First-principles data

AgZnGa (I4mm), (110) surface, 12.2 Å film / PBEsol+D3(BJ) / computed band gap: 0.00 eV
ordered In$_{2}$SSe$_{1.5}$Te$_{0.5}$ (Pm, No. 6), nanosheet, thickness 1 layer / r2SCAN+D3(BJ) / computed band gap: 0.52 eV